Computed values

An O atom (bonded to 3 In and 1 Zn; 2.82 Å from the defect) at an O vacancy (charge 0; the missing O was bonded to 1 In and 2 Zn; nearest metals Zn at 1.9 Å, In at 1.9 Å, Zn at 2.3 Å, Ga at 2.8 Å and Ga at 3.0 Å) in amorphous InGaZnO4 was studied in r2SCAN (remark: such values missed their lab check; a learned potential made the glass), where its quadrupole coupling C_Q of ¹⁷O equals -2.88 MHz and its field-gradient asymmetry η equals 0.84.